formula	space group	system	theory	remark	result
cubic HfCrFeAl	F-43m	Ni<sub>Fe</sub> defect, 1 in every 8 substituted	r2SCAN	doubtful	total magnetization of the cell 26 μB; max. atomic spin moment m<sub>s</sub> 3.351 μB
rhombohedral ordered In<sub>0.6</sub>Al<sub>0.4</sub>N	R-3m	Va<sub>In</sub><sup>0</sup> defect (site 1 of 2), cell size N<sub>atoms</sub> = 40	TM	-	total magnetization of the cell 2.991 μB; max. atomic spin moment m<sub>s</sub> 0.312 μB
tetragonal Rb<sub>5</sub>AgO<sub>2</sub>Te	P4/mmm	Va<sub>Ag</sub><sup>0</sup> defect, cell size N<sub>atoms</sub> = 36	r2SCAN+D3(BJ)-ATM	-	total magnetization of the cell 1 μB; max. atomic spin moment m<sub>s</sub> 0.535 μB
černýite (Cu<sub>2</sub>CdSnS<sub>4</sub>)	-	Pt<sub>Cd</sub> defect, 1 in every 4 substituted	LDA	doubtful	total magnetization of the cell 0.005 μB
orthorhombic MoGe<sub>5</sub>N<sub>8</sub>	Pmna	distant pair	MS0	-	total magnetization of the cell 3.926 μB; max. atomic spin moment m<sub>s</sub> 1.608 μB
tetragonal MgPt<sub>2</sub>Ni	P4/mmm	Va<sub>Mg</sub><sup>0</sup> defect, cell size N<sub>atoms</sub> = 32	r2SCAN	doubtful	total magnetization of the cell 9.712 μB
Rb2NaMnH6	P-3m1	neutral Mn vacancy, 60-atom cell	PBEsol	-	total magnetization of the cell 13 μB
Sr2ZnS3	Pnma	P substituting for S (site 2 of 3), 1 in 24	PBEsol	-	total magnetization of the cell 1 μB; max. atomic spin moment m<sub>s</sub> 0.355 μB
c-In<sub>2</sub>O<sub>3</sub>	-	Ag<sub>In</sub> defect (site 1 of 2), 1 in every 16 substituted	r2SCAN+D3(BJ)-ATM	-	total magnetization of the cell 2 μB; max. atomic spin moment m<sub>s</sub> 0.760 μB
rhombohedral Te<sub>4</sub>O<sub>9</sub>	R-3	Cu<sub>Te</sub> defect (6-fold site), 1 in every 8 substituted	LDA+U	doubtful	total magnetization of the cell 0.495 μB; max. atomic spin moment m<sub>s</sub> 0.031 μB
monoclinic SO<sub>3</sub>	P2<sub>1</sub>/c	Cu<sub>S</sub> defect, 1 in every 8 substituted	LDA+U	-	total magnetization of the cell 3 μB; max. atomic spin moment m<sub>s</sub> 1.133 μB
tetragonal CdHgGeSe<sub>4</sub>	I-4	Va<sub>Hg</sub><sup>0</sup> defect, cell size N<sub>atoms</sub> = 35	AM05	-	total magnetization of the cell 2 μB; max. atomic spin moment m<sub>s</sub> 0.416 μB
Sr4Zn3F14	P-62m	O substituting for F (site 4 of 4), 1 in 28	PBEsol	-	total magnetization of the cell 1 μB; max. atomic spin moment m<sub>s</sub> 0.432 μB
monoclinic W<sub>4</sub>MoS<sub>7</sub>Se<sub>3</sub>	Cm	Va<sub>W</sub><sup>0</sup> defect (site 2 of 4), cell size N<sub>atoms</sub> = 30	r2SCAN+rVV10	doubtful: the moment doesn't fit the electron count, so bands are partly filled on this k-mesh	total magnetization of the cell 0.667 μB; max. atomic spin moment m<sub>s</sub> 0.095 μB
In2Ga5Sb7	I-4m2	Hg substituting for Ga (site 2 of 3), 1 in 10	HSE06	doubtful	total magnetization of the cell 0.000 μB; max. atomic spin moment m<sub>s</sub> 0.000 μB
orthorhombic MgSiN<sub>2</sub>	-	As<sub>Si</sub> defect, 1 in every 8 substituted	r2SCAN+rVV10	-	total magnetization of the cell 1 μB; max. atomic spin moment m<sub>s</sub> 0.287 μB
hexagonal BaFeO<sub>3</sub>	-	Ag<sub>Fe</sub> defect (site 1 of 2), 1 in every 6 substituted	MN12-SX	-	total magnetization of the cell 17 μB; max. atomic spin moment m<sub>s</sub> 4.125 μB
monoclinic MgZn<sub>3</sub>S<sub>3</sub>Te	Pm	Va<sub>Zn</sub><sup>0</sup> defect (site 2 of 3), cell size N<sub>atoms</sub> = 32	r2SCAN	doubtful	total magnetization of the cell 0.218 μB; max. atomic spin moment m<sub>s</sub> 0.058 μB
tetragonal perovskite SnTiO3	P4mm	Sb substituting for Sn, 1 in 8	MVS	doubtful	total magnetization of the cell 0.106 μB; max. atomic spin moment m<sub>s</sub> 0.017 μB
monoclinic ordered In<sub>0.2</sub>Ga<sub>0.8</sub>N	Cm	Va<sub>Ga</sub><sup>0</sup> defect (site 1 of 4), cell size N<sub>atoms</sub> = 30	r2SCAN	-	total magnetization of the cell 3 μB; max. atomic spin moment m<sub>s</sub> 0.627 μB
tetragonal YSc<sub>2</sub>In<sub>3</sub>N<sub>6</sub>	P4/mmm	Va<sub>Y</sub><sup>0</sup> defect, cell size N<sub>atoms</sub> = 48	r2SCAN+rVV10	doubtful: the moment doesn't fit the electron count, so bands are partly filled on this k-mesh	total magnetization of the cell 1.647 μB; max. atomic spin moment m<sub>s</sub> 0.151 μB
trigonal RaCa<sub>2</sub>Sb<sub>2</sub>	P-3m1	Te<sub>Sb</sub> defect, 1 in every 12 substituted	AM05	doubtful	total magnetization of the cell 0.932 μB
rhombohedral Ag<sub>2</sub>B<sub>2</sub>MnO<sub>6</sub>	R-3	Al<sub>B</sub> defect, 1 in every 8 substituted	r2SCAN	-	total magnetization of the cell 12 μB; max. atomic spin moment m<sub>s</sub> 2.936 μB
tetragonal Ga<sub>4</sub>Al<sub>3</sub>P<sub>7</sub>	I-4m2	Si<sub>P</sub> defect (site 3 of 4), 14.3% Si-doped	vdW-DF	doubtful	total magnetization of the cell 0.143 μB; max. atomic spin moment m<sub>s</sub> 0.092 μB